Simulation summary

Formula  System  Functional  Remark  Result
B1 MgO  pair made of a missing magnesium atom and magnesium-site sodium, charge +1, spin 2, about C2v symmetry, nucleus: Mg with 6 O at 2.00 to 2.23 Å, 4.7 Å from the atom with the most spin, mean of 2 alike  DD-PBE0 on HSE06 geometries  the isotropic part lacks core polarization  isotropic HFCC of magnesium-25 1.39 MHz; axial component b of the ²⁵Mg hyperfine tensor (A_∥ = A_iso + 2b) -0.23 MHz
amorphous In-Ga-Zn oxide (In:Ga:Zn = 1:2:1)  O atom (bonded to 2 In, 1 Ga and 1 Zn; 2.65 Å from the defect) at an O vacancy (charge 0; the missing O was bonded to 1 In and 2 Ga; nearest metals Ga at 1.5 Å, Ga at 1.6 Å, In at 2.3 Å, Zn at 2.9 Å and Zn at 2.9 Å)  r2SCAN meta-GGA  such values missed their lab check; a learned potential made the glass  ¹⁷O quadrupole coupling C_Q (eQV_zz/h) -3.01 MHz; EFG asymmetry parameter η 0.72